Compound	Symmetry	Method	Remark	Na3HF2–Na3HCl2 mixing energy (P-3m1 endmembers as reference) [meV per atom]
Na3HClF	C2/m	HSEsol	doubtful: the cell and its end members may not have kept one structure	55.91